Formula & Space group & System & Method & Result \\
\hline
ZrO2 & - & (110) film, about 7 Å thick & hybrid DFT (HSE06) & EA 1.6 eV \\
Lu$_2$Au$_2$Sn (100) surface & P4$_2$/mnm & 11.6 Å thick film & DFT (PBEsol) & electron work function 3.7 eV \\